Task: estimate the ωB97X-D3(BJ) result for the gas-phase reaction Hf(CH3CH(CH3)O)4 + SiH3OH → Hf(CH3CH(CH3)O)3(OSiH3) + CH3CH(CH3)OH (second reactant: a molecular model of a lone silanol, in its smallest model; surface modeled: silica).
Answer: Hf-O distance (new bond in the first product) 1.97 Å, Hf-O Mayer bond order (new bond in the first product) 0.90, Hirshfeld charge on the Hf in the first product 0.88 e, H-O distance (new bond in the second product) 0.96 Å and H-O Mayer bond order (new bond in the second product) 0.98

Task: estimate the B3LYP-D4/C-PCM result for the second transition state in the aqueous cleavage of the Hf-O bond of Hf(OH)3-OZr(OH)3 (a cluster model of doped or mixed HfO2) by H2O2 (keeping its O-O bond) (3 further explicit waters, etchant at 1 mol/L, a path on which the metal first binds the new group; at this point: H transfer).
Answer: Hf-O distance (bond to the leaving group) 2.180 Å and magnitude of the imaginary frequency 460 cm-1

Q: What does ωB97X-D3(BJ) give for the product complex of the gas-phase reaction Hf(CH3O)3Cp + HOSiH2OSiH2OH → Hf(OSiH2OSiH2OH)(CH3O)2Cp + CH3OH (singlet; second reactant: a molecular model of a pair of neighbouring silanols; surface modeled: silica)?
A: The Hf-O distance (bond that the reaction breaks) is 2.38 Å, the Hf-O Mayer bond order (bond that the reaction breaks) is 0.31, the H-O distance (bond that the reaction breaks) is 2.16 Å, the H-O Mayer bond order (bond that the reaction breaks) is 0.00, the Hf-O distance (bond that the reaction forms) is 2.06 Å and the Hf-O Mayer bond order (bond that the reaction forms) is 0.72.

Task: estimate the ωB97X-D3(BJ) result for the transition state of the gas-phase reaction HfCpCl3 + HOSiH2OSiH2OH → Hf(OSiH2OSiH2OH)CpCl2 + HCl (singlet path; path: proton relay through the neighboring OH; second reactant: a molecular model of a pair of neighbouring silanols; surface modeled: silica).
Answer: Hf-O distance (forming bond) 2.04 Å, Hf-O Mayer bond order (forming bond) 0.73, H-Cl distance (forming bond) 1.48 Å, H-Cl Mayer bond order (forming bond) 0.62, H-O distance (forming bond) 1.00 Å and H-O Mayer bond order (forming bond) 0.85

Q: What does B3LYP-D4/C-PCM give for the fourth transition state in the aqueous cleavage of the Hf-O bond of Hf(OH)3-OHf(OH)3 (a cluster model of HfO2) by HF2⁻ (no further explicit waters, etchant at 1 mol/L, a path on which the metal first binds the new group; at this point: Hf-O breaks)?
A: The Hf-O distance (bond to the leaving group) is 2.947 Å and the magnitude of the imaginary frequency is 113 cm-1.